First-principles data

an N vacancy near the interface of Si3N4 on the polar faces of GaN (5.1 Å into the amorphous Si3N4 from interface 1, the Ga face, (0001), of GaN against Si3N4) was studied in TASK (remark: one site in one model; includes a wider rearrangement of the stack; the same calculation in HSE06 missed its lab check), where its (+1/0) charge transition level above the VBM of GaN equals 2.09 eV.
Within HSE06 hybrid DFT, an N dangling bond (backed by three Ga) with added F near the interface of SiO2 on the polar faces of GaN (1.0 Å into the GaN from interface 2, the N face, (000-1), of GaN against SiO2) (remark: one site in one model; a lower structure may be missing; the passivant doesn't stay bonded at the defect; the defect moves or rebonds away from this site; this method missed its lab check) is found to have a (0/-1) charge transition level above the VBM of GaN of 1.87 eV and a (-1/-2) charge transition level above the VBM of GaN of 2.22 eV.